Compound; Symmetry; Case; Method; Remark; Result
SiH₄* → SiH₃* + H* step on Si-terminated TaSi₂(101̄2) at a CH₃O precoverage of 7.9 nm⁻²; -; 1.53 nm² surface supercell; harmonic transition-state theory on optB88-vdW//rev-vdW-DF2; "the same calculation in rev-vdW-DF2 missed its lab check on clean surfaces' barriers; the layer has a lower arrangement that the search missed; the surface itself rearranges; counts from the reactant's rearranged layer; the top may be too high, as its layer is in a higher form than the reactant's; the search may have missed a lower arrangement of the layer; may include a further rebuilding of the surface; any barrier to entering the layer is left out"; log10 of the reactive sticking probability at 300 °C, assuming no blocking by the layer -5.6
bixbyite In₂O₃; #206; vacancy–Ti complex (Va_In–Ti_In), at In sites with 6 O neighbors (average 2.18 Å) and 6 O neighbors (average 2.19 Å), spin moment 1 μB in the +1 charge state and 0 μB in the 0 charge state; DD-r²SCAN; "one charge is never the lowest (negative U); the host also self-traps holes; from an extrapolated curve; such barriers missed their lab check, and real ones can be far lower"; height of the crossing point above the initial-state minimum in the configuration coordinate diagram, hole capture at q = 0 0.13 eV
bilayer of α-In2Se3-type Ga2Te3 (fourfold side up) on α-In2Se3-type Ga2Te3 (fourfold side down) midway between AbBcA BcAaB and AbBcA CaBbC stacking; -; stacking written from the bottom layer up, anion sites capitalized; HSE06-D3(BJ) on r²SCAN+rVV10 geometries; "not checked against measurements; a layer's own planes slip at some shifts, so it may keep its form only by symmetry; rough at this method's coarser settings; sensitive to the layer spacing, which this method didn't relax"; relative energy with respect to AbBcA BcAaB stacking 35.47 meV per unit cell
a-SiO₂ with 4.1 surface OH sites per nm²; -; "band of the symmetric Si-O stretch of O bonded to two Si (mixed with the skeletal bend at Si bonded to C, Cl and two O; the higher in wavenumber of 2 such; 3 modes per cell) at the reacting site after the step O-H* + O-Si(nPr)Cl2* → (O)2Si(nPr)Cl* + HCl (earlier: Si(nPr)Cl3 binds at O-H and loses Cl as HCl), 1.5 nm² supercell"; r²SCAN+rVV10; "such values missed their lab check in r2SCAN+rVV10; one small patch, and a learned potential made the glass; the product may have lower forms; less sure, as it couples to atoms that were held"; "harmonic vibrational frequency (intensity-weighted average) 804 1/cm; harmonic frequency ω of the deuterated analog (D for H) 738 1/cm"
BiSbTe₃; #10; As replacing Te, ordered-alloy host, defect on the 2n Wyckoff position with 1 Sb and 2 Bi neighbours (mean distance 3.04 Å), growth extreme that favours the defect, μ_As − μ_As(elemental) = 0 eV, μ_Te − μ_Te(elemental) = -0.2 eV; r²SCAN+rVV10 with HSE06 band edges; "an unsure finite-size correction; not checked against measurements"; "defect formation energy ΔH_D,q (q = +1, E_F = E_V) 1.14 eV; defect formation energy ΔH_D,q (q = -1, E_F = E_V) 0.67 eV; defect formation energy E^f for a mid-gap Fermi level 0.36 eV"
W_Al at the Σ7 (321)[1̄11] STGB in CsCl-type NiAl; -; solute concentration per unit boundary area: 3.26 nm⁻²; r²SCAN + Landauer transport; "this method missed its lab check on pure metals' clean boundaries; may not be converged"; "solute contribution to the specific grain boundary resistance 0.546 fΩ m²; specific resistance 1.29 fΩ m²; mean electron reflectivity 57.4 %; Landauer conductance divided by cross-sectional area 0.4463 ×10¹⁵ S/m²"
the reaction SiH2I2* → SiH2I* + I* on Si-terminated tetragonal MoSi2(112) precovered with 8.1 Cl per nm²; -; 1.24 nm² cell; RPBE//rev-vdW-DF2; "the layer has a lower arrangement that the search missed; the surface itself rearranges; the layer rearranges into a higher form than its reference, and a lower one may exist; may include a further rebuilding of the surface; the barrier may be too low, as DFT didn't follow the whole path"; apparent activation energy relative to the gas-phase reactant 3.10 eV
Cl-covered Ge(110); -; neutral Se atom on Ge's site, 1.36 nm² cell; rev-vdW-DF2//r²SCAN+rVV10; "r2SCAN+rVV10 missed its lab check; includes the strain of a crowded layer"; "E(top layer) − E(layer 6) -0.90 eV; ΔE(6→4), negative when favorable -0.15 eV; segregation energy from layer 6 to the outermost layer, with the receiving site's Cl lost to the gas phase as ½ Cl₂ (negative values favour segregation) -0.30 eV"
In-Zn-O in the amorphous phase (In:Zn at. ratio 1:2); -; "O atom (of a hydroxyl; neighbours Zn at 1.99 Å (which has 4 O), Zn at 2.00 Å (4 O), Zn at 2.15 Å (4 O); H at 0.987 Å; 0.99 Å from the defect) at interstitial H (charge +1; as a hydroxyl; nearest metals Zn at 2.3 Å, Zn at 2.5 Å, Zn at 2.5 Å, In at 2.6 Å and Zn at 2.7 Å)"; LAK on r²SCAN geometries; "such values missed their lab check; a learned potential made the glass; the sign means little, as η is near 1"; "C_Q (e²qQ/h) of ¹⁷O -4.75 MHz; electric-field-gradient (EFG) asymmetry η 0.89"
isolated slab with 6 metal-atom layers built from bulk P21/c HfO₂ in the (111) orientation; -; bare surfaces, 1 Al_Hf paired with 1 H_i per 49 Å² of cell area, dopants in the cation layer just below the surface; r²SCAN on r²SCAN+rVV10 geometries; the same calculation in r2SCAN+rVV10 missed its lab check; solute segregation energy E_segr from the film's mid-thickness (negative for favourable segregation) -0.199 eV per Al
4H-SiC; #186; Be–Al complex (Be_Si–Al_Si), 4H polytype, charge -1, spin 1, on the hexagonal site of Si and the hexagonal site of Si, about C1 symmetry, nucleus: C with 3 Si at 1.85 to 1.87 Å and 1 Al at 2.01 Å, 5.46 Å from the atom with the most spin; DFT-HSE06; the ground state is unsure; "isotropic HFCC for ¹³C 7.31 MHz; dipolar ¹³C hyperfine coupling constant T (A∥ = a_iso + 2T) 5.74 MHz; spin-up minus spin-down electron count in the atom's Voronoi cell 0.108 electrons; PAW-sphere s spin population of the atom 0.004 electrons; PAW-sphere p spin population of the atom 0.065 electrons"
δ-ZnCl₂ (100) slab; -; ligand transfer Cl* + Sn(acac)2 → acac* + SnCl(acac), which hands acac to a top Zn atom (originally bonded to 4 Cl), surface unit cell of 1.82 nm²; ωB97M-V//r²SCAN+rVV10; "not checked against measurements; includes a rearrangement after desorption; the product has a lower form"; desorption energy of the product molecule 0.02 eV
monoclinic HfO₂; #14; Sc–Lu complex (Sc_Hf–Lu_Hf), charge -1, spin 1/2, about C1 symmetry, nucleus: O with 2 Hf at 2.00 to 2.09 Å and 1 Lu at 2.14 Å, 2.88 Å from the atom with the most spin; DD-PBE0 on HSE06 geometries; this charge is never the stable one; "a_iso(¹⁷O) -4.08 MHz; ¹⁷O anisotropic hfi parameter (A∥ − a)/2 -3.95 MHz; ¹⁷O quadrupole coupling constant 1.01 MHz; spin-up minus spin-down electron count in the atom's Voronoi cell 0.021 electrons"
reaction of HCl with the titanium silicate model compound Ti(OH)₃-OSi(OH)₃ to break the Ti–O bond under aqueous conditions; -; 3 extra explicit H2O, [preassociated etchant] = 1 M, via initial coordination of the entering group to the metal; PBE0-D3(BJ)/SMD//B3LYP-D4; "this method missed its lab check; the metal has fewer neighbors than in many solids, so may react far more easily than its film; the metal may hold too few waters; ωB97M-V's barriers on metals are below measured ones; forms with a further bridge, which can be much lower, were left out"; common logarithm of the transition-state theory (TST) rate per bond per second with 1 molar pre-associated etchant at 25 °C 6.1
In-Zn-O in the amorphous phase (In:Zn at. ratio 5:1); -; "O atom (bonded to 4 In; 3.56 Å from the defect) at an O vacancy holding one H (charge +1; as H on metal; the missing O was bonded to 3 In and 1 Zn; nearest metals In at 1.8 Å, In at 2.0 Å, Zn at 2.2 Å, In at 2.4 Å and In at 3.4 Å)"; LAK on r²SCAN geometries; "such values missed their lab check; a learned potential made the glass; includes a lasting rearrangement of the glass"; C_Q (e²qQ/h) of ¹⁷O -1.14 MHz
monoclinic ZrO₂; -; N interstitial, net magnetization 0 μB (q = +3), 1 μB (q = +2); r²SCAN + one-dimensional multiphonon theory with HSE06 coupling; "the host also self-traps holes; the repulsion is overstated; such values missed their lab check badly, and real capture can be far faster"; direct non-radiative multiphonon capture cross-section for holes at 300 K, defect initially in charge state +2 4.7e-21 cm²
gas-phase dissociative electron attachment e⁻ + TeMePh → TeMe + Ph⁻; -; -; r²SCAN-D4//ωB97X-D3(BJ); not checked against measurements; 0 K thermochemical limit for the reaction 1.64 eV
clean (100) facet of TiC; -; ordered monolayer of the carboxylic acid C7H6O2 (R-COOH → RCOO* + ½ H2, R = phenyl), molecules packed at 3.06 per nm², 2 to a cell; optB88-vdW on rev-vdW-DF2 geometries; "not checked against measurements; noisy by about 0.05 eV"; work function of the bare surface 4.70 eV
the reaction Ir(acac)3* → Ir(acac)2* + acac* on Ir(111) precovered with 3.1 C2H5 per nm²; -; 1.61 nm² cell, acac: acetylacetonate; r²SCAN+rVV10//rev-vdW-DF2; "the same calculation in rev-vdW-DF2 missed its lab check on clean surfaces' barriers; any barrier to entering the layer is left out; DFT didn't follow the whole path"; apparent activation energy relative to the gas-phase reactant -0.56 eV
rutile TiO₂; -; Pd replacing Ti, net magnetization 1 μB (q = -1), 2 μB (q = -2); HISS; "depends on the cell's size; the host also self-traps holes; such values missed their lab check"; FWHM at 0 K of the luminescence from hole capture by a centre of charge -2 0.65 eV
non-crystalline GeO₂; -; reaction Ge-O + CH3OH → Ge-OCH3 + H-O of one molecule with one Ge-O bond, single typical site: bond length 1.76 Å, Ge under attack with 4 O neighbors, departing O with 2 Ge neighbors and a bond angle of 126°; PBE0-D3(BJ) on r²SCAN+rVV10 geometries; "a learned potential made the glass; the attacked bond doesn't fully break"; "calculated transition-state band gap at Γ 4.97 eV; calculated E_g(Γ) of the product cell 4.22 eV"
rhombohedral TiBaO₃; -; Ce replacing Ti; DFT-r2SCAN; this charge state isn't settled; "nearest-neighbour Ce–O distance, charge state +1 2.16 Å; distance of the Ce atom from the lattice site, charge +1 0.15 Å"
Cu; #225; Rh in solid solution; RPBE on r²SCAN geometries; the same calculation in r2SCAN missed its lab check on differences between solutes; equilibrium activation enthalpy of vacancy-assisted diffusion, with its most stable site as the zero of energy 2.09 eV
In-Ga-O in the amorphous phase (In:Ga at. ratio 1:5); -; O atom (bonded to 2 Ga at 1.79 to 1.82 Å), pristine structure from quench run 5; DFT-r2SCAN; "such values missed their lab check; a learned potential made the glass; the sign means little, as η is near 1"; "C_Q (e²qQ/h) of ¹⁷O 4.77 MHz; electric-field-gradient (EFG) asymmetry η 0.95"
transition state of nitrogen in-diffusion at the scandium-terminated ScSi(010) surface; -; axes c < a < b, the most weakly bound atom of an adsorbed layer of 10.3 N atoms/nm² (6 per cell), with the others left on the surface, between its most stable site on the surface and that up to 2.15 Å deep; rev-vdW-DF2; -; "maximum displacement of a substrate atom due to all N atoms in the supercell 1.74 Å; E_strain of the host lattice (whole cell, due to all N atoms) 4.47 eV"
isolated slab with 6 metal-atom layers built from bulk P21/c ZrO₂ in the (1̄11) orientation; -; bare, outermost cation layer doped with 1 Ta on Zr and 1 N on O sites per 44 Å² cell; r²SCAN+rVV10; not checked against measurements; "shortest Ta–N distance 1.91 Å; mean change of the bond vectors well away from the dopants 0.01 Å"
beta-Ga2O3; C2/m; Mg on Ga's site next to a vacancy of Ga, on the Ga site with 4 O neighbours at a mean 1.84 Å and the Ga site with 6 O neighbours at a mean 2.00 Å, net spin 2 μB at charge -2 and 1 μB at charge -3, in a metastable form at charge -2; DFT-r2SCAN; "the pair isn't bound at some charges; an unsure charge correction; its two charges lie on unlike sites; from an extrapolated curve; such barriers missed their lab check, and real ones can be far lower"; classical electron capture barrier at charge -2 from the configuration coordinate diagram 0.25 eV
reactant-side complex (gas-phase ligand exchange, GeH(CH₃)₃ + Al(CH₃)₃ → Ge(CH₃)₄ + AlH(CH₃)₂); -; spin-zero state; ωB97X-D3(BJ); -; "d(Al–H) for the bond formed by the reaction 1.95 Å; Mayer bond order of the new Al–H bond made by the reaction 0.17"
gaseous AsN; -; name: arsenic mononitride; G0W0@ωB97X-D3(BJ)//ωB97X-D3(BJ); not checked against measurements; BE of occupied level 4 (levels counted from the highest, degeneracies grouped) 25.3 eV
interstitial B at the coincidence interface of C54 TiSi2(001) with N-terminated wurtzite AlN(000-1); -; one solute atom per 0.79 nm², matched at 4:9 surface cells, rotated by 0.1°, AlN strained by 2.5% and 1.9%, with a the shortest axis and c the longest; DFT-r2SCAN; "not checked against measurements; an idealized interface, with no sites tried inside the AlN"; segregation energy for the energetically preferred site, interstitial solute in bulk TiSi₂ as reference (negative = stable segregation) -1.97 eV
P42/mnm phase of SnO₂ in which iodine substitutes for 1.04% of the oxygen atoms (5.7×10²⁰ dopants per cm³); -; periodic array of neutral dopants, undoped r2SCAN lattice, site symmetry m, no SOC; TASK on r²SCAN geometries; "the same calculation in HSE06 missed its lab check; another form is close in energy, and other methods may prefer it"; "ε_F − ε_v 3.517 eV; blue shift of the absorption edge 0.992 eV; m*_opt (electrons) 0.365 mₑ; ħω_p 1.47 eV"
gaseous FeCp(CO)2; -; name: dicarbonyl(cyclopentadienyl)iron; G0W0@ωB97X-D3(BJ)//ωB97X-D3(BJ); not checked against measurements; BE of occupied level 25 (levels counted from the highest, degeneracies grouped) 34.2 eV